Task: estimate the LAK on r²SCAN geometries result for a Zn atom (bonded to 5 O at 1.99 to 2.35 Å) in InGaZnO₄ quenched into the amorphous state at 270 K ps⁻¹ (pristine, quenched model 5) (remark: such values missed their lab check; a learned potential made the glass).
Answer: C_Q (e²qQ/h) of ⁶⁷Zn 23.2 MHz